Calculated properties

| compound | symmetry | system | method | remark | donor level (+1/0) above Ev [eV] | d(ET − EV)/dp, +1/0 level [meV/GPa] | pressure coefficient of EC − ε(+1/0) [meV/GPa] |
|---|---|---|---|---|---|---|---|
| copper(I) oxide (Cu2O) | Pn-3m | Zn–vacancy complex (Zn_Cu–V_O), minimum-energy configuration at every charge state | DD-r²SCAN | not checked against measurements | 1.23 | 11 | 10 |